Relaxed structures from a DFT study of In on Ge's site next to a vacancy of Ge in Ge (Fd-3m)

They can include metastable forms and reference structures, such as a clean host or a free molecule. Learned potentials proposed many of the starting structures, and made any amorphous part.

A periodic cell (Ge214In, net moment 0.5 μB), relaxed in HSE06:
215
Lattice="-16.9712 0.0001 0 -0.0001 16.9732 0 0 0 -16.9735" pbc="T T T"
Ge -16.267 0.713 -16.266
Ge -10.599 0.7 -16.263
Ge -4.945 0.704 -16.266
Ge -7.78 3.533 -16.262
Ge -2.13 3.549 -16.258
Ge -13.463 3.564 -16.258
Ge -10.611 6.369 -16.265
Ge -4.965 6.368 -16.268
Ge -13.449 9.202 -16.259
Ge -7.763 9.187 -16.271
Ge -4.799 11.88 -16.274
Ge -16.267 12.038 -16.278
Ge -10.603 12.017 -16.266
Ge -7.731 14.805 -16.272
Ge -2.114 14.839 -16.276
Ge -13.431 14.855 -16.264
Ge -16.359 6.459 -16.227
In -2.828 9.9 -15.561
Ge -12.03 2.129 -14.856
Ge -6.362 2.117 -14.853
Ge -0.712 2.126 -14.853
Ge -9.197 4.948 -14.855
Ge -12.026 7.785 -14.853
Ge -9.18 10.601 -14.86
Ge -6.27 13.343 -14.891
Ge -12.017 13.434 -14.854
Ge -0.692 13.434 -14.851
Ge -9.165 16.238 -14.861
Ge -14.848 16.269 -14.857
Ge -3.528 16.253 -14.86
Ge -14.897 4.997 -14.847
Ge -3.543 4.963 -14.843
Ge -6.362 7.765 -14.841
Ge -0.857 7.922 -14.844
Ge -14.866 10.616 -14.848
Ge -4.798 9.188 -13.586
Ge -2.113 11.881 -13.585
Ge -7.738 12.001 -13.458
Ge -4.93 14.814 -13.458
Ge -13.43 0.705 -13.437
Ge -7.767 0.691 -13.443
Ge -2.123 0.704 -13.443
Ge -16.266 3.537 -13.438
Ge -10.606 3.53 -13.436
Ge -4.95 3.533 -13.438
Ge -13.437 6.368 -13.438
Ge -7.788 6.356 -13.429
Ge -2.117 6.367 -13.421
Ge -16.269 9.188 -13.426
Ge -10.603 9.195 -13.443
Ge -13.434 12.021 -13.44
Ge -10.59 14.839 -13.443
Ge -16.257 14.859 -13.431
Ge -6.269 10.566 -12.118
Ge -3.498 13.344 -12.117
Ge -14.847 2.12 -12.024
Ge -9.186 2.109 -12.03
Ge -3.535 2.117 -12.026
Ge -12.02 4.948 -12.024
Ge -6.364 4.945 -12.023
Ge -0.7 4.941 -12.015
Ge -14.843 7.772 -12.017
Ge -9.192 7.779 -12.025
Ge -3.546 7.763 -12.025
Ge -12.017 10.607 -12.027
Ge -0.696 10.611 -12.028
Ge -14.846 13.435 -12.026
Ge -9.164 13.419 -12.042
Ge -6.347 16.239 -12.041
Ge -12.009 16.258 -12.031
Ge -0.708 16.265 -12.026
Ge -7.731 9.189 -10.656
Ge -2.116 14.805 -10.656
Ge -16.265 0.709 -10.606
Ge -10.603 0.703 -10.61
Ge -4.945 0.691 -10.62
Ge -13.437 3.538 -10.605
Ge -7.778 3.527 -10.609
Ge -2.126 3.532 -10.606
Ge -16.266 6.366 -10.605
Ge -10.609 6.366 -10.606
Ge -4.958 6.356 -10.599
Ge -13.433 9.198 -10.608
Ge -2.117 9.185 -10.623
Ge -16.258 12.03 -10.603
Ge -10.59 12.017 -10.621
Ge -4.931 12.001 -10.649
Ge -7.769 14.841 -10.619
Ge -13.428 14.85 -10.611
Ge -12.019 2.119 -9.196
Ge -6.358 2.109 -9.201
Ge -0.706 2.124 -9.189
Ge -9.192 4.947 -9.196
Ge -3.533 4.947 -9.19
Ge -14.851 4.952 -9.186
Ge -12.024 7.778 -9.188
Ge -6.363 7.779 -9.195
Ge -0.709 7.78 -9.193
Ge -14.849 10.604 -9.192
Ge -9.165 10.599 -9.223
Ge -3.528 10.601 -9.208
Ge -12.009 13.43 -9.203
Ge -6.347 13.419 -9.223
Ge -0.708 13.434 -9.196
Ge -3.528 16.238 -9.222
Ge -14.846 16.264 -9.197
Ge -9.185 16.258 -9.203
Ge -13.437 0.71 -7.778
Ge -7.777 0.703 -7.784
Ge -2.125 0.7 -7.788
Ge -16.271 3.544 -7.768
Ge -10.61 3.538 -7.777
Ge -4.951 3.53 -7.781
Ge -13.444 6.372 -7.768
Ge -7.782 6.366 -7.778
Ge -2.123 6.368 -7.776
Ge -16.268 9.195 -7.775
Ge -10.599 9.198 -7.787
Ge -4.945 9.195 -7.784
Ge -13.43 12.024 -7.783
Ge -7.767 12.018 -7.797
Ge -2.123 12.017 -7.784
Ge -4.945 14.839 -7.797
Ge -16.265 14.855 -7.779
Ge -10.603 14.85 -7.784
Ge -14.851 2.126 -6.362
Ge -9.192 2.119 -6.368
Ge -3.532 2.129 -6.358
Ge -6.364 4.948 -6.367
Ge -12.025 4.952 -6.361
Ge -9.199 7.778 -6.363
Ge -3.535 7.785 -6.362
Ge -12.029 10.604 -6.358
Ge -6.361 10.608 -6.37
Ge -0.712 10.608 -6.361
Ge -14.847 13.436 -6.368
Ge -9.185 13.43 -6.378
Ge -3.535 13.435 -6.37
Ge -12.019 16.265 -6.368
Ge -6.358 16.258 -6.378
Ge -0.706 16.273 -6.365
Ge -0.712 4.963 -6.349
Ge -14.862 7.785 -6.348
Ge -4.951 0.705 -4.957
Ge -7.779 9.199 -4.954
Ge -16.266 12.024 -4.95
Ge -10.605 12.024 -4.957
Ge -4.948 12.022 -4.953
Ge -7.777 14.851 -4.96
Ge -2.125 14.855 -4.956
Ge -16.27 0.72 -4.944
Ge -10.609 0.71 -4.95
Ge -13.444 3.545 -4.943
Ge -7.782 3.538 -4.949
Ge -2.13 3.564 -4.923
Ge -16.282 6.383 -4.923
Ge -10.619 6.372 -4.943
Ge -4.949 6.368 -4.949
Ge -13.464 9.203 -4.923
Ge -2.129 9.202 -4.938
Ge -13.437 14.856 -4.95
Ge -12.025 2.126 -3.535
Ge -6.363 2.12 -3.54
Ge -0.712 2.139 -3.525
Ge -14.86 4.961 -3.526
Ge -9.201 4.952 -3.535
Ge -3.541 4.997 -3.49
Ge -12.038 7.785 -3.524
Ge -6.37 7.772 -3.543
Ge -0.727 7.801 -3.497
Ge -14.897 10.613 -3.49
Ge -9.196 10.604 -3.538
Ge -3.54 10.617 -3.522
Ge -12.02 13.436 -3.54
Ge -6.363 13.436 -3.541
Ge -0.699 13.447 -3.547
Ge -14.85 16.275 -3.536
Ge -9.191 16.264 -3.54
Ge -3.532 16.27 -3.539
Ge -13.442 0.72 -2.116
Ge -7.782 0.709 -2.121
Ge -2.122 0.712 -2.12
Ge -10.619 3.545 -2.115
Ge -4.95 3.538 -2.119
Ge -16.281 3.564 -2.105
Ge -13.464 6.383 -2.104
Ge -7.782 6.367 -2.12
Ge -10.611 9.195 -2.118
Ge -4.962 9.191 -2.117
Ge -13.437 12.023 -2.12
Ge -7.785 12.031 -2.129
Ge -2.111 12.04 -2.121
Ge -16.264 14.857 -2.122
Ge -10.608 14.855 -2.121
Ge -4.957 14.861 -2.13
Ge -2.159 6.459 -2.028
Ge -16.359 9.236 -2.027
Ge -14.861 2.139 -0.703
Ge -9.198 2.125 -0.709
Ge -3.535 2.126 -0.702
Ge -6.371 4.943 -0.715
Ge -12.038 4.964 -0.702
Ge -0.727 4.989 -0.687
Ge -14.891 7.801 -0.687
Ge -9.194 7.781 -0.705
Ge -12.026 10.608 -0.703
Ge -6.359 10.614 -0.719
Ge -14.841 13.446 -0.716
Ge -9.191 13.435 -0.707
Ge -3.541 13.435 -0.725
Ge -12.022 16.273 -0.709
Ge -6.362 16.265 -0.708
Ge -0.707 16.269 -0.708
Ge -3.546 7.921 -0.561
Ge -0.858 10.615 -0.56

A periodic cell (Ge214In, charge -1, net moment 0.5 μB), relaxed in HSE06:
215
Lattice="-16.9712 0.0001 0 -0.0001 16.9732 0 0 0 -16.9735" pbc="T T T"
Ge -16.266 0.703 -16.268
Ge -10.599 0.715 -16.27
Ge -4.944 0.712 -16.268
Ge -13.427 3.529 -16.268
Ge -7.729 3.585 -16.263
Ge -2.109 3.557 -16.262
Ge -10.602 6.372 -16.268
Ge -4.792 6.519 -16.263
Ge -13.452 9.184 -16.276
Ge -7.756 9.207 -16.264
Ge -16.363 11.924 -16.311
Ge -10.611 12.02 -16.268
Ge -13.464 14.823 -16.277
Ge -2.132 14.835 -16.276
Ge -7.786 14.86 -16.269
Ge -16.268 6.343 -16.245
Ge -4.973 12.02 -16.25
Ge -0.868 7.782 -15.026
Ge -3.534 10.453 -15.026
Ge -12.02 2.114 -14.851
Ge -6.36 2.125 -14.851
Ge -0.708 2.122 -14.854
Ge -9.189 4.955 -14.851
Ge -12.027 7.78 -14.857
Ge -14.895 10.584 -14.873
Ge -9.192 10.607 -14.855
Ge -12.04 13.424 -14.858
Ge -0.731 13.393 -14.873
Ge -14.862 16.248 -14.857
Ge -9.2 16.267 -14.851
Ge -3.535 16.261 -14.857
Ge -14.836 4.938 -14.849
Ge -3.539 4.959 -14.838
Ge -6.354 7.776 -14.841
Ge -6.376 13.451 -14.85
Ge -16.365 9.14 -13.54
Ge -2.174 11.923 -13.539
Ge -13.467 12.002 -13.458
Ge -16.284 14.821 -13.458
Ge -13.443 0.694 -13.445
Ge -7.781 0.707 -13.438
Ge -2.121 0.703 -13.442
Ge -16.263 3.532 -13.437
Ge -10.607 3.534 -13.438
Ge -4.951 3.53 -13.432
Ge -13.437 6.362 -13.439
Ge -7.783 6.364 -13.433
Ge -2.098 6.353 -13.446
Ge -10.611 9.194 -13.442
Ge -4.96 9.214 -13.448
Ge -7.782 12.023 -13.438
Ge -10.62 14.844 -13.445
Ge -4.953 14.85 -13.44
Ge -14.899 7.776 -12.073
Ge -3.539 7.774 -12.051
Ge -0.731 10.584 -12.073
Ge -3.539 13.389 -12.073
Ge -14.851 2.112 -12.025
Ge -9.189 2.126 -12.019
Ge -3.531 2.118 -12.021
Ge -0.703 4.941 -12.014
Ge -12.018 4.952 -12.02
Ge -6.36 4.955 -12.022
Ge -9.196 7.784 -12.021
Ge -12.04 10.603 -12.036
Ge -6.372 10.612 -12.016
Ge -14.862 13.425 -12.035
Ge -9.202 13.435 -12.026
Ge -0.713 16.247 -12.035
Ge -12.026 16.261 -12.025
Ge -6.363 16.269 -12.02
Ge -16.271 0.694 -10.616
Ge -10.609 0.705 -10.611
Ge -4.951 0.711 -10.603
Ge -13.437 3.532 -10.611
Ge -7.774 3.54 -10.601
Ge -2.123 3.531 -10.602
Ge -16.266 6.363 -10.611
Ge -10.604 6.364 -10.603
Ge -4.944 6.371 -10.613
Ge -13.465 9.182 -10.637
Ge -7.782 9.192 -10.604
Ge -2.13 9.185 -10.626
Ge -16.287 12 -10.642
Ge -10.621 12.016 -10.617
Ge -4.952 12.021 -10.612
Ge -13.446 14.842 -10.618
Ge -7.783 14.85 -10.611
Ge -2.133 14.823 -10.637
Ge -12.018 2.124 -9.192
Ge -6.355 2.133 -9.182
Ge -0.705 2.113 -9.194
Ge -14.846 4.952 -9.193
Ge -9.182 4.96 -9.181
Ge -3.534 4.956 -9.191
Ge -12.028 7.784 -9.203
Ge -6.359 7.782 -9.191
Ge -0.713 7.78 -9.2
Ge -14.865 10.602 -9.213
Ge -9.201 10.61 -9.195
Ge -3.535 10.602 -9.2
Ge -12.027 13.435 -9.198
Ge -6.363 13.441 -9.193
Ge -0.714 13.422 -9.213
Ge -14.852 16.26 -9.198
Ge -9.191 16.269 -9.192
Ge -3.532 16.26 -9.203
Ge -13.437 0.705 -7.782
Ge -7.776 0.713 -7.776
Ge -2.126 0.714 -7.772
Ge -16.265 3.533 -7.781
Ge -10.601 3.539 -7.776
Ge -4.943 3.551 -7.761
Ge -13.427 6.363 -7.78
Ge -7.764 6.372 -7.761
Ge -2.122 6.371 -7.774
Ge -16.269 9.192 -7.783
Ge -10.601 9.19 -7.772
Ge -4.944 9.194 -7.774
Ge -13.446 12.014 -7.793
Ge -7.782 12.022 -7.782
Ge -2.124 12.018 -7.783
Ge -16.273 14.841 -7.793
Ge -10.61 14.85 -7.782
Ge -4.952 14.861 -7.781
Ge -14.845 2.124 -6.363
Ge -9.183 2.132 -6.357
Ge -12.007 4.958 -6.357
Ge -0.705 4.953 -6.363
Ge -14.846 7.782 -6.371
Ge -12.025 10.61 -6.372
Ge -6.363 10.611 -6.363
Ge -0.713 10.603 -6.362
Ge -14.854 13.433 -6.373
Ge -9.191 13.442 -6.364
Ge -3.535 13.442 -6.372
Ge -12.019 16.269 -6.364
Ge -6.357 16.28 -6.358
Ge -0.706 16.263 -6.372
Ge -3.524 2.151 -6.337
Ge -6.342 4.973 -6.332
Ge -9.163 7.792 -6.337
Ge -3.527 7.789 -6.348
Ge -16.265 0.705 -4.955
Ge -16.256 6.362 -4.958
Ge -13.433 9.19 -4.953
Ge -16.268 12.019 -4.952
Ge -10.61 12.022 -4.955
Ge -4.954 12.033 -4.96
Ge -13.439 14.848 -4.955
Ge -2.126 14.855 -4.954
Ge -10.602 0.713 -4.949
Ge -4.944 0.726 -4.939
Ge -13.426 3.539 -4.949
Ge -7.766 3.549 -4.94
Ge -2.118 3.585 -4.901
Ge -10.588 6.371 -4.939
Ge -4.927 6.389 -4.901
Ge -7.73 9.197 -4.901
Ge -2.118 9.199 -4.924
Ge -7.777 14.862 -4.949
Ge -12.008 2.13 -3.529
Ge -0.704 2.124 -3.535
Ge -6.344 2.153 -3.517
Ge -14.846 4.95 -3.536
Ge -9.161 4.972 -3.516
Ge -12.017 7.78 -3.532
Ge -0.697 7.76 -3.527
Ge -14.845 10.61 -3.541
Ge -9.191 10.612 -3.535
Ge -3.559 10.621 -3.528
Ge -12.021 13.44 -3.536
Ge -6.366 13.442 -3.537
Ge -0.706 13.443 -3.542
Ge -14.847 16.267 -3.536
Ge -9.185 16.28 -3.53
Ge -3.536 16.271 -3.533
Ge -3.483 5.051 -3.435
Ge -6.263 7.834 -3.434
Ge -13.428 0.707 -2.123
Ge -7.766 0.726 -2.117
Ge -2.122 0.713 -2.117
Ge -16.252 3.523 -2.125
Ge -10.589 3.55 -2.117
Ge -4.926 3.581 -2.101
Ge -13.437 6.367 -2.119
Ge -7.733 6.39 -2.101
Ge -16.274 9.198 -2.134
Ge -10.602 9.194 -2.117
Ge -13.439 12.019 -2.123
Ge -7.792 12.036 -2.125
Ge -2.118 12.014 -2.137
Ge -16.268 14.849 -2.123
Ge -10.609 14.86 -2.124
Ge -4.949 14.852 -2.12
Ge -2.123 6.521 -1.949
Ge -4.789 9.192 -1.948
Ge -14.843 2.114 -0.706
Ge -3.525 2.138 -0.698
Ge -9.164 2.151 -0.697
Ge -12.017 4.954 -0.706
Ge -6.265 5.05 -0.663
Ge -0.684 4.954 -0.725
Ge -14.872 7.767 -0.71
Ge -9.176 7.79 -0.698
Ge -0.865 10.455 -0.711
Ge -12.026 10.602 -0.706
Ge -6.361 10.631 -0.729
Ge -14.899 13.389 -0.711
Ge -9.201 13.445 -0.706
Ge -3.548 13.417 -0.713
Ge -12.029 16.259 -0.704
Ge -6.362 16.271 -0.707
Ge -0.713 16.261 -0.706
In -2.828 8.487 0

A periodic cell (Ge214In, charge -2, net moment 1 μB), relaxed in HSE06:
215
Lattice="-16.9712 0.0001 0 -0.0001 16.9732 0 0 0 -16.9735" pbc="T T T"
Ge -16.265 0.705 -16.271
Ge -10.601 0.713 -16.264
Ge -4.943 0.728 -16.252
Ge -13.426 3.54 -16.263
Ge -7.764 3.55 -16.253
Ge -16.253 6.366 -16.279
Ge -10.587 6.372 -16.253
Ge -13.428 9.192 -16.274
Ge -16.265 12.021 -16.267
Ge -10.609 12.022 -16.27
Ge -4.948 12.031 -16.275
Ge -13.439 14.849 -16.272
Ge -7.774 14.861 -16.262
Ge -2.123 14.858 -16.273
Ge -2.12 3.588 -16.215
Ge -4.923 6.391 -16.211
Ge -7.727 9.196 -16.215
Ge -2.114 9.198 -16.234
Ge -0.703 2.124 -14.851
Ge -14.847 4.949 -14.854
Ge -14.84 10.606 -14.861
Ge -9.19 10.613 -14.85
Ge -12.02 13.44 -14.851
Ge -6.364 13.439 -14.852
Ge -0.71 13.445 -14.859
Ge -14.847 16.267 -14.852
Ge -12.007 2.131 -14.845
Ge -6.339 2.158 -14.828
Ge -9.157 4.975 -14.829
Ge -12.018 7.78 -14.848
Ge -0.689 7.751 -14.844
Ge -3.558 10.623 -14.841
Ge -9.183 16.28 -14.844
Ge -3.535 16.269 -14.847
Ge -3.472 5.057 -14.745
Ge -6.259 7.84 -14.746
Ge -16.272 9.21 -13.457
Ge -2.104 12.012 -13.453
Ge -13.426 0.706 -13.439
Ge -7.763 0.728 -13.431
Ge -2.122 0.714 -13.432
Ge -16.252 3.523 -13.437
Ge -10.587 3.551 -13.432
Ge -4.922 3.59 -13.413
Ge -13.44 6.369 -13.434
Ge -7.726 6.391 -13.413
Ge -10.601 9.193 -13.432
Ge -13.438 12.02 -13.441
Ge -7.791 12.034 -13.436
Ge -16.267 14.848 -13.441
Ge -4.945 14.846 -13.432
Ge -10.607 14.861 -13.439
Ge -2.123 6.541 -13.257
Ge -4.78 9.194 -13.257
Ge -0.685 4.957 -12.051
Ge -14.841 2.112 -12.024
Ge -3.524 2.141 -12.013
Ge -9.163 2.151 -12.01
Ge -12.018 4.955 -12.023
Ge -6.26 5.056 -11.966
Ge -14.879 7.77 -12.03
Ge -9.173 7.791 -12.012
Ge -0.875 10.434 -12.024
Ge -12.027 10.602 -12.022
Ge -6.358 10.631 -12.044
Ge -14.901 13.386 -12.025
Ge -9.201 13.446 -12.023
Ge -3.546 13.406 -12.027
Ge -12.028 16.259 -12.02
Ge -6.36 16.269 -12.022
Ge -0.714 16.26 -12.022
In -2.828 8.487 -11.316
Ge -16.368 11.918 -10.666
Ge -16.268 0.705 -10.61
Ge -10.6 0.715 -10.612
Ge -4.944 0.714 -10.61
Ge -13.427 3.528 -10.61
Ge -7.727 3.588 -10.607
Ge -2.111 3.567 -10.605
Ge -16.27 6.343 -10.588
Ge -10.601 6.371 -10.61
Ge -4.781 6.54 -10.608
Ge -13.455 9.183 -10.62
Ge -7.75 9.204 -10.602
Ge -10.61 12.019 -10.61
Ge -4.972 12.016 -10.581
Ge -13.465 14.823 -10.622
Ge -2.133 14.832 -10.62
Ge -7.788 14.862 -10.609
Ge -0.876 7.78 -9.375
Ge -3.534 10.432 -9.376
Ge -12.021 2.113 -9.194
Ge -6.361 2.125 -9.191
Ge -0.712 2.128 -9.2
Ge -14.837 4.94 -9.197
Ge -9.19 4.953 -9.191
Ge -3.553 4.962 -9.18
Ge -12.027 7.78 -9.2
Ge -6.356 7.764 -9.175
Ge -14.902 10.582 -9.22
Ge -9.188 10.605 -9.198
Ge -12.041 13.423 -9.201
Ge -0.735 13.383 -9.219
Ge -6.376 13.451 -9.196
Ge -14.865 16.246 -9.201
Ge -9.202 16.268 -9.193
Ge -3.535 16.26 -9.2
Ge -16.369 9.134 -7.886
Ge -2.185 11.916 -7.887
Ge -13.445 0.693 -7.788
Ge -7.781 0.707 -7.781
Ge -2.122 0.705 -7.785
Ge -16.264 3.535 -7.781
Ge -10.608 3.533 -7.781
Ge -4.947 3.529 -7.773
Ge -13.438 6.361 -7.782
Ge -7.788 6.368 -7.772
Ge -2.099 6.351 -7.791
Ge -10.61 9.194 -7.784
Ge -4.968 9.223 -7.789
Ge -13.471 11.999 -7.804
Ge -7.781 12.025 -7.779
Ge -16.289 14.816 -7.805
Ge -10.622 14.843 -7.787
Ge -4.955 14.85 -7.781
Ge -14.854 2.113 -6.37
Ge -9.19 2.125 -6.36
Ge -3.534 2.116 -6.36
Ge -0.709 4.943 -6.357
Ge -12.019 4.952 -6.362
Ge -6.363 4.952 -6.365
Ge -14.901 7.778 -6.417
Ge -9.2 7.781 -6.359
Ge -3.543 7.775 -6.399
Ge -12.042 10.602 -6.38
Ge -6.375 10.607 -6.354
Ge -0.734 10.583 -6.421
Ge -14.864 13.424 -6.379
Ge -9.203 13.434 -6.369
Ge -3.537 13.386 -6.417
Ge -0.714 16.246 -6.38
Ge -12.027 16.261 -6.368
Ge -6.363 16.269 -6.362
Ge -16.272 0.693 -4.961
Ge -10.609 0.705 -4.953
Ge -13.438 3.531 -4.954
Ge -16.266 6.362 -4.954
Ge -4.944 6.372 -4.958
Ge -13.465 9.18 -4.98
Ge -2.132 9.183 -4.971
Ge -16.289 11.998 -4.988
Ge -10.622 12.016 -4.96
Ge -4.954 12.022 -4.954
Ge -13.447 14.841 -4.961
Ge -7.784 14.85 -4.953
Ge -2.136 14.822 -4.98
Ge -4.951 0.709 -4.943
Ge -7.773 3.541 -4.943
Ge -2.122 3.53 -4.944
Ge -10.606 6.364 -4.943
Ge -7.787 9.194 -4.942
Ge -14.866 10.601 -3.557
Ge -0.715 13.422 -3.557
Ge -12.019 2.124 -3.535
Ge -6.356 2.133 -3.522
Ge -0.706 2.113 -3.537
Ge -14.847 4.952 -3.536
Ge -9.182 4.959 -3.523
Ge -3.534 4.956 -3.534
Ge -12.028 7.783 -3.545
Ge -6.359 7.781 -3.534
Ge -0.713 7.78 -3.543
Ge -9.203 10.61 -3.535
Ge -3.535 10.603 -3.543
Ge -12.028 13.435 -3.542
Ge -6.363 13.441 -3.535
Ge -14.853 16.26 -3.542
Ge -9.191 16.269 -3.534
Ge -3.532 16.26 -3.544
Ge -13.437 0.705 -2.125
Ge -7.775 0.713 -2.117
Ge -2.125 0.714 -2.115
Ge -16.265 3.533 -2.124
Ge -10.601 3.539 -2.117
Ge -4.942 3.552 -2.102
Ge -13.426 6.364 -2.124
Ge -7.762 6.372 -2.102
Ge -2.122 6.371 -2.116
Ge -16.269 9.193 -2.125
Ge -10.6 9.191 -2.114
Ge -4.944 9.193 -2.116
Ge -13.446 12.015 -2.136
Ge -7.782 12.022 -2.123
Ge -2.123 12.017 -2.125
Ge -16.272 14.841 -2.137
Ge -10.61 14.85 -2.124
Ge -4.951 14.861 -2.122
Ge -14.844 2.124 -0.706
Ge -9.182 2.132 -0.698
Ge -3.521 2.151 -0.678
Ge -12.006 4.958 -0.699
Ge -6.339 4.976 -0.671
Ge -0.703 4.952 -0.705
Ge -14.842 7.779 -0.717
Ge -9.163 7.793 -0.679
Ge -3.525 7.79 -0.688
Ge -12.022 10.609 -0.716
Ge -6.362 10.612 -0.705
Ge -0.713 10.602 -0.701
Ge -14.855 13.432 -0.716
Ge -9.19 13.443 -0.705
Ge -3.535 13.444 -0.715
Ge -12.019 16.268 -0.706
Ge -6.356 16.281 -0.698
Ge -0.706 16.265 -0.716
